Computed values

According to DFT (LDA), C$_{8}$H$_{10}$N$_{2}$O$_{6}$ in P1 (uniaxially strained by +2.4% along [100]) has a calculated energy band gap of 2.46 eV.
At the SCAN+rVV10 level, SrMnTeO$_{6}$ in P312 shows an effective mass of electrons of 1.00 m0.
According to EAM (force field), Pt3Pd4 in R3 has a bulk modulus of 265 GPa.
According to AM05, Ag$_{4}$Ge$_{2}$S$_{4}$TeSe in Cm has an effective mass of electrons of 0.09 m0.
According to r²SCAN+SOC, Ca2TaPt4Si3 in P-4m2 has a formation energy from the elements of -0.91 eV per atom.
At the PET-OMat-S (machine-learned potential) level, Pd$_{2}$Si in Fm-3m shows a lowest optical phonon frequency at Γ (imaginary shown as negative) of 184.8 cm⁻¹.
According to DFT (PBEsol), Hf$_{2}$Ir$_{2}$Co$_{2}$InGa in I-4 has a D$_{calc}$ of 14.14 g/cc, a mean NN distance of 2.661 Å, a unit-cell edge length a of 6.257 Å and a lattice constant c of 12.52 Å.
According to DFT (r2SCAN), BiTe in Fm-3m (+1.5% (001) biaxial strain) has a D$_{calc}$ of 8.057 g/cc, a mean NN distance of 3.219 Å, a minimum first-shell distance around Te of 3.219 Å, a maximum distance from Te to its first-shell neighbors of 3.283 Å and a (001) out-of-plane strain of -0.489 %. Measurements on unstrained BiTe (tsumoite, P-3m1) find a density of 8.23 g/cm³ (calculated from X-ray cell).
According to optB88-vdW, Ti$_{2}$TaRu$_{3}$ in Cmmm has a density of states within about 0.2 eV of the Fermi energy of 0.714 states/eV per atom.
At the r²SCAN+D4 level, C$_{20}$H$_{13}$Br$_{2}$As in P-1 shows an effective mass of electrons of 2.65 m0.
According to DFT (r2SCAN), IrTl$_{2}$AsO$_{8}$ in Cmmm has a calculated energy band gap of 0.00 eV.
According to MGGAC, Pb3S2Te in P63mc has a directional harmonic mean hole mass ⟨1/m$_{h}$*⟩⁻¹ of 0.535 m0.